Computed values

We ran HSE06+D3 on stannite-type Cu2CdSnTe4 and found that its net moment is 0.00 μB per atom.
We ran r2SCAN+rVV10 on PbSnS2 (P21/m) and found that its net moment is 0.00 μB per atom.
We ran r2SCAN+rVV10 on ordered AgInSe1.5S0.5 (C2) and found that its net moment is 0.00 μB per atom.
We ran r2SCAN meta-GGA on SrRh2Ge2 (I4/mmm) and found that its net moment is 0.00 μB per atom.
We ran r2SCAN+rVV10 on MgB2O4 (C2/c) and found that its net moment is 0.00 μB per atom.
We ran r2SCANh on Na2Ti3O7 (P21/m) and found that its net moment is 0.00 μB per atom.
When Ho3O4I (Cmcm) is calculated with r2SCAN meta-GGA (remark: 4f moments left out), the net moment is 0.00 μB per atom.
When In3O3(BO3) (Cm) is calculated with r2SCAN meta-GGA, the net moment is 0.00 μB per atom.
When ZnGa4As4S (R3m) is calculated with r2SCAN+rVV10, the net moment is 0.00 μB per atom.
When Bi3ScS6 (P21/m) is calculated with r2SCAN meta-GGA, the net moment is 0.00 μB per atom.
We ran r2SCAN meta-GGA on Y2Co2I (P63/mmc) (remark: the magnetic order is undecided) and found that its net moment is 0.56 μB per atom.
When CdVO3Cl (Pnma) is calculated with HSE06 hybrid DFT, the net moment is 0.00 μB per atom.